Ca3Al2S5Se (R3, rhombohedral); hybrid DFT (HSE06); calculated band gap: 3.1 eV
Co2PdGeSi2 (P4/mmm, tetragonal); MS-PBEl; density of states within about 0.2 eV of the Fermi level: 0.342 states/eV per atom; spin polarisation near the Fermi level: -7.97 %; largest spin moment on one atom: 0.768 μB
ScZr4TiGe4 (P4/m); DFT (r2SCAN); density of states within about 0.2 eV of the Fermi level: 0.850 states/eV per atom; shear modulus (Hill average): 81.99 GPa; Young's modulus (Hill average): 202.3 GPa; elastic constant C11: 228.4 GPa; elastic constant C12: 74.73 GPa; elastic constant C13: 80.98 GPa
PtAu2AgIn2 (R3m, rhombohedral); DFT (r2SCAN); lattice constant a: 4.168 Å; lattice constant c: 25.42 Å; density: 12.07 g/cm³; mean distance to the nearest neighbour: 2.750 Å; shortest distance from Au to its first shell of neighbours: 2.727 Å; longest distance from Au to its first shell of neighbours: 2.929 Å
V2Mn3Al (Cmmm); PET-OMat-S (machine-learned potential); energy of formation: -0.3 eV per atom
Ag4Bi3SbO4S4 (I4mm); SevenNet-0 (machine-learned potential); energy of formation: -0.6 eV per atom
LiRuO3 (P21/m); hybrid DFT (HSE06); calculated band gap: 0.0 eV
CaInBr3 (Pnma); DFT (PBEsol); mean electron mass: 0.57 electron masses